{"formula": "KScCrBr6", "sg": "C2/c", "xc": "r²SCAN+U+rVV10 shifted to the HSE06 gap", "onset of direct absorption at 1 per μm [eV]": 2.96, "calculated onset above band gap [eV]": 0.07, "onset of direct absorption at 10 per μm [eV]": 5.09, "direct absorption at 589 nm [per μm]": 0.00, "efficiency of an ideal solar cell 0.5 μm thick by direct absorption [%]": 1.9}
{"formula": "Lu₃NbO₇", "sg": "P1̄", "xc": "r²SCAN shifted to the HSE06 gap", "onset of direct absorption at 1 per μm [eV]": 4.62, "calculated onset above band gap [eV]": 0.30, "onset of direct absorption at 10 per μm [eV]": 5.11, "direct absorption at 589 nm [per μm]": 0.00, "efficiency of an ideal solar cell 0.5 μm thick by direct absorption [%]": 0.0}
{"formula": "NH₄CdPO₄·H₂O", "sg": "Pnma", "xc": "r²SCAN+rVV10 shifted to the HSE06 gap", "onset of direct absorption at 1 per μm [eV]": 6.65, "calculated onset above band gap [eV]": 1.38, "onset of direct absorption at 10 per μm [eV]": 7.16, "direct absorption at 589 nm [per μm]": 0.00, "efficiency of an ideal solar cell 0.5 μm thick by direct absorption [%]": 0.0}
{"formula": "FeSb₃(PO₄)₆", "sg": "R3", "xc": "r²SCAN+U shifted to the HSE06 gap", "onset of direct absorption at 1 per μm [eV]": 4.74, "calculated onset above band gap [eV]": 0.08, "onset of direct absorption at 10 per μm [eV]": 5.10, "direct absorption at 589 nm [per μm]": 0.00, "efficiency of an ideal solar cell 0.5 μm thick by direct absorption [%]": 0.0}
{"formula": "NaYIn2Br6", "sg": "R3", "xc": "r²SCAN+rVV10 shifted to the HSE06 gap", "onset of direct absorption at 1 per μm [eV]": 4.11, "calculated onset above band gap [eV]": 0.07, "onset of direct absorption at 10 per μm [eV]": 4.28, "direct absorption at 589 nm [per μm]": 0.00, "efficiency of an ideal solar cell 0.5 μm thick by direct absorption [%]": 0.0}
{"formula": "C₁₆H₁₄Cl₂Cu₂N₂O₂", "sg": "P2₁/c", "xc": "r²SCAN+rVV10 shifted to the HSE06 gap", "onset of direct absorption at 1 per μm [eV]": 2.80, "calculated onset above band gap [eV]": 0.00, "onset of direct absorption at 10 per μm [eV]": 2.97, "direct absorption at 589 nm [per μm]": 0.00, "efficiency of an ideal solar cell 0.5 μm thick by direct absorption [%]": 7.1}
{"formula": "ZnNiP2O7", "sg": "P-1", "xc": "r²SCAN+U shifted to the HSE06 gap", "onset of direct absorption at 1 per μm [eV]": 5.25, "calculated onset above band gap [eV]": 0.16, "onset of direct absorption at 10 per μm [eV]": 7.19, "direct absorption at 589 nm [per μm]": 0.00, "efficiency of an ideal solar cell 0.5 μm thick by direct absorption [%]": 0.0}
{"formula": "TiSnGeO₆", "sg": "P3̄1c", "xc": "r²SCAN shifted to the HSE06 gap", "onset of direct absorption at 1 per μm [eV]": 4.57, "calculated onset above band gap [eV]": 0.47, "onset of direct absorption at 10 per μm [eV]": 4.83, "direct absorption at 589 nm [per μm]": 0.00, "efficiency of an ideal solar cell 0.5 μm thick by direct absorption [%]": 0.0}
{"formula": "Cs₂HfO₃", "sg": "Cmcm", "xc": "r²SCAN shifted to the HSE06 gap", "onset of direct absorption at 1 per μm [eV]": 5.69, "calculated onset above band gap [eV]": 0.25, "onset of direct absorption at 10 per μm [eV]": 6.28, "direct absorption at 589 nm [per μm]": 0.00, "efficiency of an ideal solar cell 0.5 μm thick by direct absorption [%]": 0.0}
{"formula": "NaPb₂LaCl₈", "sg": "P2/m", "xc": "r²SCAN+rVV10 shifted to the HSE06 gap", "onset of direct absorption at 1 per μm [eV]": 4.78, "calculated onset above band gap [eV]": 0.21, "onset of direct absorption at 10 per μm [eV]": 5.03, "direct absorption at 589 nm [per μm]": 0.00, "efficiency of an ideal solar cell 0.5 μm thick by direct absorption [%]": 0.0}
{"formula": "C₂H₃CuO₂", "sg": "P2₁/m", "xc": "r²SCAN+rVV10 shifted to the HSE06 gap", "onset of direct absorption at 1 per μm [eV]": 3.35, "calculated onset above band gap [eV]": 0.58, "onset of direct absorption at 10 per μm [eV]": 3.82, "direct absorption at 589 nm [per μm]": 0.00, "efficiency of an ideal solar cell 0.5 μm thick by direct absorption [%]": 1.6}
{"formula": "Rb₄I₂BrCl", "sg": "P2/m", "xc": "r²SCAN shifted to the HSE06 gap + SOC", "onset of direct absorption at 1 per μm [eV]": 4.73, "calculated onset above band gap [eV]": 0.17, "onset of direct absorption at 10 per μm [eV]": 5.86, "direct absorption at 589 nm [per μm]": 0.00, "efficiency of an ideal solar cell 0.5 μm thick by direct absorption [%]": 0.0}
{"formula": "NaLu(CO3)2", "sg": "C2/c", "xc": "r²SCAN shifted to the HSE06 gap", "onset of direct absorption at 1 per μm [eV]": 6.98, "calculated onset above band gap [eV]": 0.30, "onset of direct absorption at 10 per μm [eV]": 7.47, "direct absorption at 589 nm [per μm]": 0.00, "efficiency of an ideal solar cell 0.5 μm thick by direct absorption [%]": 0.0}
{"formula": "K₂TlAl₃F₁₂", "sg": "R3̄m", "xc": "r²SCAN shifted to the HSE06 gap", "onset of direct absorption at 1 per μm [eV]": 6.84, "calculated onset above band gap [eV]": 0.10, "onset of direct absorption at 10 per μm [eV]": 6.86, "direct absorption at 589 nm [per μm]": 0.00, "efficiency of an ideal solar cell 0.5 μm thick by direct absorption [%]": 0.0}
{"formula": "Li3Ca2US6", "sg": "C2/m", "xc": "r²SCAN shifted to the HSE06 gap", "onset of direct absorption at 1 per μm [eV]": 3.64, "calculated onset above band gap [eV]": 0.68, "onset of direct absorption at 10 per μm [eV]": 3.80, "direct absorption at 589 nm [per μm]": 0.00, "efficiency of an ideal solar cell 0.5 μm thick by direct absorption [%]": 2.0}
{"formula": "HgGaCl₃", "sg": "P2₁", "xc": "r²SCAN+rVV10 shifted to the HSE06 gap", "onset of direct absorption at 1 per μm [eV]": 3.73, "calculated onset above band gap [eV]": 0.02, "onset of direct absorption at 10 per μm [eV]": 4.09, "direct absorption at 589 nm [per μm]": 0.00, "efficiency of an ideal solar cell 0.5 μm thick by direct absorption [%]": 0.4}